First-principles data

Crystal  Space group  Functional  Calculated smallest valence-to-conduction band separation at the same k-point [eV]  Calculated Eg (with SOC) [eV]  Crystal density [g/cm³]  E_hull (compound itself excluded from the hull) [meV atom⁻¹]  experiment
cubic In2Ge2O7  Fd-3m, No. 227  HSE06  3.17  3.15  7.05  30  In2Ge2O7 (C2/m): band gap 4.43 eV